Simulation summary

HSE06 predicts that Pb3SnHgTe5 in #160 has an atomic volume of 32.8 Å^3/atom.